Simulation summary

r2SCAN predicts that Nb6RuAl (space group Pm-3) has a CIELAB lightness of 85, an a* (CIELAB colour) of 1, a b* value of 4 and a chroma (C*_ab) of 5. r2SCAN gives hexagonal Zr3Au4Ge2 (space group P-62m) a CIELAB lightness of 77, an a* (CIELAB colour) of -1, a b* value of -2 and a chroma (C*_ab) of 2. r2SCAN predicts that orthorhombic LaRhAg (space group Cmcm) has a CIELAB lightness of 76, an a* (CIELAB colour) of 4, a b* value of 1 and a chroma (C*_ab) of 4. r2SCAN gives orthorhombic Y3Al4 (space group Cmcm) a CIELAB lightness of 75, an a* (CIELAB colour) of -1, a b* value of 3 and a chroma (C*_ab) of 3.